amorphous InGaZnO4 (cooled at 270 K/ps), O atom (bonded to 1 In, 1 Ga and 1 Zn; 2.77 Å from the defect) at an O vacancy holding one H (charge -1; as H on metal; the missing O was bonded to 2 In, 1 Ga and 1 Zn; nearest metals Zn at 1.8 Å, In at 1.8 Å, Ga at 1.9 Å, In at 2.7 Å and Ga at 3.3 Å) by r²SCAN (remark: such values missed their lab check; a learned potential made the glass; it may ionize in a larger cell; metals trap two of the electrons, and in HSE06 such forms are almost never as stable as charge +1; includes a lasting rearrangement of the glass) → ¹⁷O NMR quadrupolar coupling parameter C_Q 5.41 MHz, electric field gradient asymmetry parameter 0.38